Crystal; System; Functional; Remark; min(a_pc, b_pc, c_pc) [Å]; Intermediate pseudocubic lattice constant [Å]; Longest pseudocubic lattice parameter [Å]
antipolar orthorhombic (Pbca) ZrO2 doped with 6.25 cat.% Gd, charge-compensated by oxygen vacancies on 1.56% of the O sites; clamped to the polar phase's (111) plane at 0% biaxial strain, in its own lowest orientation, one quasi-random Zr30Gd2O63 cell; r2SCAN+rVV10; not checked against measurements; 5.061; 5.119; 5.274